First-principles data

At the HSE06 level, TaNiGa (#107) shows a lowest optical phonon at the zone centre (negative if imaginary) of 140.3 cm⁻¹. At the HSE06+BSE level, Li2ScBO4 (I-4) shows a binding energy of the lowest direct exciton of 1.846 eV, an energy of the lowest bright exciton of 5.840 eV and a refractive index at 589 nm with excitons of 1.863. At the r2SCAN+D3(BJ)-ATM level, CdPt₅Sb (#123) shows a formation energy of -0.3 eV per atom. At the HSE06 level, Ga₂AlB₂N₅ (#160) shows a volume of 9 Å³ per atom.